Task: estimate the r2SCAN result for V2FeRh (P4/mmm).
Answer: absorption of a small sphere in water (400 to 700 nm) 12 μm²/μm³ and absorption of a small sphere in water (700 to 1350 nm) 4.1 μm²/μm³

Task: estimate the r2SCAN result for Ba2Au6GaGe (Immm, #71).
Answer: absorption of a small sphere in water (400 to 700 nm) 25 μm²/μm³ and absorption of a small sphere in water (700 to 1350 nm) 7.4 μm²/μm³

Task: estimate the r2SCAN result for Mg8Rh2Pt (C2/m, #12).
Answer: absorption of a small sphere in water (400 to 700 nm) 20 μm²/μm³ and absorption of a small sphere in water (700 to 1350 nm) 5.1 μm²/μm³

Q: What does r2SCAN give for Ti3Co2 (P4/mmm)?
A: The absorption of a small sphere in water (400 to 700 nm) is 9.4 μm²/μm³ and the absorption of a small sphere in water (700 to 1350 nm) is 5.8 μm²/μm³.

Task: estimate the r2SCAN result for Hf2ZrIr (P4/mmm, #123).
Answer: absorption of a small sphere in water (400 to 700 nm) 16 μm²/μm³ and absorption of a small sphere in water (700 to 1350 nm) 4.8 μm²/μm³

Task: estimate the r2SCAN result for Sr3GaAl3 (C2/m, #12).
Answer: absorption of a small sphere in water (400 to 700 nm) 19 μm²/μm³ and absorption of a small sphere in water (700 to 1350 nm) 7.0 μm²/μm³

Q: What does r2SCAN give for ReGa4 (Im-3m, #229)?
A: The absorption of a small sphere in water (400 to 700 nm) is 5.3 μm²/μm³ and the absorption of a small sphere in water (700 to 1350 nm) is 13 μm²/μm³.

Task: estimate the r2SCAN result for Sc4BiSb2Se (P2/m).
Answer: absorption of a small sphere in water (400 to 700 nm) 13 μm²/μm³ and absorption of a small sphere in water (700 to 1350 nm) 6.2 μm²/μm³

Task: estimate the r2SCAN result for Ta3Ru4Sn (Pmmm, #47).
Answer: absorption of a small sphere in water (400 to 700 nm) 7.4 μm²/μm³ and absorption of a small sphere in water (700 to 1350 nm) 4.7 μm²/μm³

Q: What does r2SCAN give for PdGeTe (Pca21, #29)?
A: The absorption of a small sphere in water (400 to 700 nm) is 9.7 μm²/μm³ and the absorption of a small sphere in water (700 to 1350 nm) is 2.5 μm²/μm³.

Q: What does r2SCAN give for MgIrPtB (Amm2)?
A: The absorption of a small sphere in water (400 to 700 nm) is 16 μm²/μm³ and the absorption of a small sphere in water (700 to 1350 nm) is 6.3 μm²/μm³.

Q: What does r2SCAN give for Mg6Au5Zn (Immm, #71)?
A: The absorption of a small sphere in water (400 to 700 nm) is 6.5 μm²/μm³ and the absorption of a small sphere in water (700 to 1350 nm) is 2.0 μm²/μm³.

Task: estimate the r2SCAN result for Mg5Ag6 (Immm).
Answer: absorption of a small sphere in water (400 to 700 nm) 12 μm²/μm³ and absorption of a small sphere in water (700 to 1350 nm) 1.8 μm²/μm³

Q: What does r2SCAN give for Mg4Ag3In2 (C2/m)?
A: The absorption of a small sphere in water (400 to 700 nm) is 10 μm²/μm³ and the absorption of a small sphere in water (700 to 1350 nm) is 2.2 μm²/μm³.

Task: estimate the r2SCAN result for LaNbRuGe2 (I-4m2, #119).
Answer: absorption of a small sphere in water (400 to 700 nm) 12 μm²/μm³ and absorption of a small sphere in water (700 to 1350 nm) 5.1 μm²/μm³

Q: What does r2SCAN give for LaY5Au4 (P4/mmm, #123)?
A: The absorption of a small sphere in water (400 to 700 nm) is 30 μm²/μm³ and the absorption of a small sphere in water (700 to 1350 nm) is 5.7 μm²/μm³.